Computed values

ωB97M-V/SMD//B3LYP-D4 run on intermediate in the aqueous cleavage of the Zn-O bond of Zn(OH)(H2O)2-OZn(OH)(H2O)2 (a cluster model of an oxide of In, Ga, Zn or Sn, such as IGZO or ITO) by HF with H3O⁺, 3 further explicit waters, etchant at 1 mol/L, its parts already together, a path on which the metal first binds the new group; at this point: with the bond whole and a new group other than water on the metal finished: WBI(Zn–O_leaving) = 0.16, IAO atomic charge at the Zn centre = 1.56 e, leaving O atom charge (IAO) = -1.10 e, WBI(Zn–F, new bond) = 0.17
ωB97M-V/SMD//B3LYP-D4 run on the second transition state in the aqueous cleavage of the Zn-O bond of Zn(OH)(H2O)2-OSn(OH)3 (a cluster model of an oxide of In, Ga, Zn or Sn, such as IGZO or ITO) by F⁻, 3 further explicit waters, etchant at 1 mol/L, a path on which the metal first binds the new group; at this point: Zn-O breaks finished: WBI(Zn–O_leaving) = 0.04, IAO atomic charge at the Zn centre = 1.58 e, leaving O atom charge (IAO) = -0.93 e
ωB97M-V/SMD//B3LYP-D4 run on second transition state in the aqueous cleavage of the Zn-O bond of Zn(OH)(H2O)2-OIn(OH)2(H2O) (a cluster model of an oxide of In, Ga, Zn or Sn, such as IGZO or ITO) by HF2⁻, 3 further explicit waters, etchant at 1 mol/L, a path on which the metal first binds the new group; at this point: Zn-F forms finished: WBI(Zn–O_leaving) = 0.18, IAO atomic charge at the Zn centre = 1.58 e, leaving O atom charge (IAO) = -1.04 e, Wiberg bond order (WBO) of the forming zinc–fluorine bond = 0.04
ωB97M-V/SMD//B3LYP-D4 run on transition state in the aqueous cleavage of the Zn-O bond of Zn(OH)(H2O)2-OSn(OH)3 (a cluster model of an oxide of In, Ga, Zn or Sn, such as IGZO or ITO) by OH⁻, 3 further explicit waters, etchant at 1 mol/L, hydrolysis; at this point: Zn-O breaks finished: WBI(Zn–O_leaving) = 0.04, IAO atomic charge at the Zn centre = 1.54 e, leaving O atom charge (IAO) = -0.95 e
ωB97M-V/SMD//B3LYP-D4 run on first transition state in the aqueous cleavage of the Zn-O bond of Zn(OH)(H2O)2-OZn(OH)(H2O)2 (a cluster model of an oxide of In, Ga, Zn or Sn, such as IGZO or ITO) by F⁻, 3 further explicit waters, etchant at 1 mol/L, a path on which the metal first binds the new group; at this point: Zn-F forms finished: WBI(Zn–O_leaving) = 0.19, IAO atomic charge at the Zn centre = 1.54 e, leaving O atom charge (IAO) = -1.16 e, Wiberg bond order (WBO) of the forming zinc–fluorine bond = 0.05
ωB97M-V/SMD//B3LYP-D4 run on intermediate in the aqueous cleavage of the Zn-O bond of Zn(OH)(H2O)2-OSn(OH)3 (a cluster model of an oxide of In, Ga, Zn or Sn, such as IGZO or ITO) by HCl, 3 further explicit waters, etchant at 1 mol/L, its parts already together, a path on which the metal first binds the new group; at this point: with the bond whole and a new group other than water on the metal finished: WBI(Zn–O_leaving) = 0.13, IAO atomic charge at the Zn centre = 1.51 e, leaving O atom charge (IAO) = -0.98 e, WBI(Zn–Cl, new bond) = 0.30
ωB97M-V/SMD//B3LYP-D4 run on solute Zn(OH)(H₂O)₂-OZn(OH)(H₂O)₂ in liquid H2O, before any attack on the bond shown by the dash, its lowest tautomer has a proton moved finished: WBI(Zn–O_leaving) = 0.16, IAO atomic charge at the Zn centre = 1.54 e, leaving O atom charge (IAO) = -1.17 e, HOMO level = -10.229 eV, ε_LUMO (orbital may be diffuse) = 0.430 eV
ωB97M-V/SMD//B3LYP-D4 run on first intermediate in the aqueous cleavage of the Zn-O bond of Zn(OH)(H2O)2-OSn(OH)3 (a cluster model of an oxide of In, Ga, Zn or Sn, such as IGZO or ITO) by oxalic acid, 3 further explicit waters, etchant at 1 mol/L, a path on which the metal first binds the new group; at this point: with the bond whole and a new group other than water on the metal finished: WBI(Zn–O_leaving) = 0.15, IAO atomic charge at the Zn centre = 1.57 e, leaving O atom charge (IAO) = -0.97 e